rev-vdW-DF2 predicts that SiH3SiH2 on Si-terminated C54 TiSi2(111) with a preadsorbed bromine density of 8.8 × 10¹⁴ atoms/cm² (in-plane cell area 1.36 nm²) (remark: the surface itself rearranges; the layer rearranges into a higher form than its reference, and a lower one may exist; an adsorbed state may be short-lived; the layer has a lower arrangement that the search missed; the search may have missed a lower arrangement of the layer; may include a further rebuilding of the surface; the layer is metastable) has a net Bader charge on the adsorbate of 0.09 e, a work function change on adsorption of -0.14 eV and a highest harmonic wavenumber of the adsorbate of 2177 cm-1. rev-vdW-DF2 gives MoF6 adsorbed on Mo(110) with a precoverage of 3.6 C2H5 nm⁻² (in-plane cell area 1.12 nm²) (remark: the layer rearranges into a higher form than its reference, and a lower one may exist) a net Bader charge on the adsorbate of -2.15 e, a work function change on adsorption of 1.24 eV and a highest harmonic wavenumber of the adsorbate of 576 cm-1. r2SCAN+rVV10 predicts that CHF3 adsorbed on bare Si(100), with buckled dimers (p(2×2)) (coverage 0.85 per nm², intact) has a net Bader charge on the adsorbate of -0.05 e and a vacuum level shift on adsorption of -0.16 eV. r2SCAN+rVV10 predicts that SiCl4 adsorbed on a clean amorphous HfO2 surface (molecular adsorbate, areal density 0.84 nm⁻²) (remark: one small patch, and a learned potential made the glass; at best metastable, as a reacted form is lower in r2SCAN+rVV10) has a net Bader charge on the adsorbate of 0.08 e and a vacuum level shift on adsorption of 0.58 eV. rev-vdW-DF2 gives Ru(cyclo[CH2CHCHCHCHCH])(cymene) adsorbed on Ru(10-11) (cymene: p-cymene) a net Bader charge on the adsorbate of -1.06 e, a work function change on adsorption (one adsorbate per 1.59 nm²) of -1.26 eV and a highest harmonic wavenumber of the adsorbate of 3048 cm-1. rev-vdW-DF2 gives CHCHCHCHCH adsorbed on the W(110) surface a net Bader charge on the adsorbate of -1.88 e, a work function change on adsorption (one adsorbate per 1.14 nm²) of -0.62 eV and a highest harmonic wavenumber of the adsorbate of 3077 cm-1. r2SCAN+rVV10 gives H2O on the bare (110) surface of rutile TiO2 (molecular adsorbate, areal density 0.87 nm⁻²) a net Bader charge on the adsorbate of 0.05 e and a vacuum level shift on adsorption of -0.47 eV. r2SCAN+rVV10 predicts that NH3 adsorbed on Ir(111), with a quarter layer of O in fcc hollows (2×2) (coverage 0.98 per nm², intact) has a net Bader charge on the adsorbate of 0.25 e and a work function change on adsorption of -0.95 eV. rev-vdW-DF2 gives atomic B adsorbed on Rh(211) a net Bader charge on the adsorbate of 0.22 e, a work function change on adsorption (one adsorbate per 1.07 nm²) of 0.05 eV and a highest harmonic wavenumber of the adsorbate of 568 cm-1. r2SCAN+rVV10 gives a substrate-free MoS2 monolayer with sulfur vacancies on 1/16 of its top-face S sites and adsorbed HfCl4 (molecular adsorbate, areal density 0.72 nm⁻²) a net Bader charge on the adsorbate of -0.01 e and a vacuum level shift on adsorption of 0.08 eV. r2SCAN+rVV10 predicts that SiMe3(NHSiMe3) adsorbed on bare α-Al2O3(0001) (molecular adsorbate, areal density 0.73 nm⁻²) has a net Bader charge on the adsorbate of 0.01 e and a vacuum level shift on adsorption of -0.77 eV. r2SCAN+rVV10 gives O3 adsorbed on GaN(0001) with NH2 on 3/4 of the top Ga atoms and NH3 on the remaining 1/4 (molecular adsorbate, areal density 0.95 nm⁻²) (remark: the slab has an unscreened polarization field; at best metastable, as a reacted form is lower in r2SCAN+rVV10) a net Bader charge on the adsorbate of -0.27 e and a vacuum level shift on adsorption of 0.45 eV. r2SCAN+rVV10 gives N2 adsorbed on the clean AlN(10-10) surface (molecular adsorbate, areal density 1.08 nm⁻²) a net Bader charge on the adsorbate of -0.08 e and a vacuum level shift on adsorption of -0.36 eV. r2SCAN+rVV10 gives BCl3 adsorbed on hydroxylated rutile SnO2(110), with 4.7 terminal OH and 4.7 bridging OH per nm² (molecular adsorbate, areal density 0.78 nm⁻²) a net Bader charge on the adsorbate of 0.03 e and a vacuum level shift on adsorption of 0.94 eV. rev-vdW-DF2 gives Mo(OH)* on tetragonal MoSi2(110) (Mo/Si termination) a net Bader charge on the adsorbate of 0.06 e, a work function change on adsorption (one adsorbate per 1.25 nm²) of 0.20 eV and a highest harmonic wavenumber of the adsorbate of 3700 cm-1. rev-vdW-DF2 gives Al(acac)(CH3) adsorbed on Al-terminated RuAl(100) (acac: acetylacetonate) a net Bader charge on the adsorbate of -1.16 e, a work function change on adsorption (one adsorbate per 1.07 nm²) of 0.10 eV and a highest harmonic wavenumber of the adsorbate of 3049 cm-1. r2SCAN+rVV10 gives H2O adsorbed on Ge(111), with one Cl on each top Ge atom (coverage 0.80 per nm², intact) a net Bader charge on the adsorbate of -0.01 e and a vacuum level shift on adsorption of 0.14 eV. rev-vdW-DF2 predicts that W(OH)F4 on Si-terminated tetragonal WSi2(112) (remark: some starts fell apart, so it may be short-lived) has a net Bader charge on the adsorbate of -1.23 e, a work function change on adsorption (one adsorbate per 1.24 nm²) of 0.47 eV and a highest harmonic wavenumber of the adsorbate of 3578 cm-1. rev-vdW-DF2 gives SiHF2 on the Ni/Si-terminated (111) surface of NiSi a net Bader charge on the adsorbate of -0.10 e, a work function change on adsorption (one adsorbate per 1.16 nm²) of 0.31 eV and a highest harmonic wavenumber of the adsorbate of 2159 cm-1. rev-vdW-DF2 predicts that the SiH2Cl adsorbate on the silicon-terminated (111) face of CoSi2 already covered by 16.1 additional silicon atoms per square nanometer (in-plane cell area 1.12 nm²) has a net Bader charge on the adsorbate of 0.04 e, a work function change on adsorption of -0.06 eV and a highest harmonic wavenumber of the adsorbate of 2164 cm-1. r2SCAN+rVV10 predicts that GaMe3 adsorbed on bare MgO(100) (coverage 0.71 per nm², intact) has a net Bader charge on the adsorbate of -0.19 e and a vacuum level shift on adsorption of 0.36 eV. rev-vdW-DF2 gives SiIN(C(CH3)(NCH(CH3)2))(CH(CH3)2) adsorbed on Co/Si-terminated CoSi(100) a net Bader charge on the adsorbate of -0.12 e, a work function change on adsorption (one adsorbate per 1.56 nm²) of -1.09 eV and a highest harmonic wavenumber of the adsorbate of 3091 cm-1. rev-vdW-DF2 predicts that AlCl4 adsorbed on an aluminum-terminated γ-TiAl(110) slab has a net Bader charge on the adsorbate of -2.06 e, a work function change on adsorption (one adsorbate per 1.37 nm²) of 0.58 eV and a highest harmonic wavenumber of the adsorbate of 297 cm-1. rev-vdW-DF2 predicts that CH3N(CH2)CHCHN(CH2)CH2 adsorbed on Ni-terminated δ-Ni2Si(100) (axes b < a < c) has a net Bader charge on the adsorbate of -0.22 e, a work function change on adsorption (one adsorbate per 1.05 nm²) of -1.09 eV and a highest harmonic wavenumber of the adsorbate of 3110 cm-1. r2SCAN+rVV10 predicts that EtOH adsorbed on amorphous SiO2 with 4.1 Si-CH3 per nm² (coverage 0.69 per nm², intact) (remark: one small patch, and a learned potential made the glass) has a net Bader charge on the adsorbate of 0.00 e and a vacuum level shift on adsorption of 0.19 eV. rev-vdW-DF2 predicts that adsorbed COH on Al-terminated θ-CuAl2(001) has a net Bader charge on the adsorbate of -1.87 e, a work function change on adsorption (one adsorbate per 1.46 nm²) of 0.01 eV and a highest harmonic wavenumber of the adsorbate of 3616 cm-1. rev-vdW-DF2 predicts that CH2N adsorbed on Al/Co-terminated CoAl(110) has a net Bader charge on the adsorbate of -1.03 e, a work function change on adsorption (one adsorbate per 0.91 nm²) of -0.28 eV and a highest harmonic wavenumber of the adsorbate of 3034 cm-1. r2SCAN+rVV10 predicts that RuO4 adsorbate on the (010) face of fluorinated β-Ga2O3, 2.9 terminal F/nm² and 8.7 bridging F/nm² (molecular adsorbate, areal density 0.73 nm⁻²) (remark: the surface is metastable, as it has a lower form) has a net Bader charge on the adsorbate of 0.06 e and a vacuum level shift on adsorption of -0.53 eV. rev-vdW-DF2 predicts that CH3CC adsorbed on Si-terminated PtSi(011) (axes b < a < c) has a net Bader charge on the adsorbate of -0.74 e, a work function change on adsorption (one adsorbate per 1.58 nm²) of -0.51 eV and a highest harmonic wavenumber of the adsorbate of 2999 cm-1. r2SCAN+rVV10 gives AlCl3 adsorbed on a free monolayer of MoSe2 (coverage 0.66 per nm², intact) a net Bader charge on the adsorbate of -0.02 e and a vacuum level shift on adsorption of 0.64 eV. r2SCAN+rVV10 gives ZnMe2 adsorbed on hydroxylated wurtzite ZnO(10-10), with 3.0 terminal OH, 3.0 bridging OH and 3.0 H2O per nm² (molecular adsorbate, areal density 0.75 nm⁻²) a net Bader charge on the adsorbate of -0.01 e and a vacuum level shift on adsorption of 0.35 eV.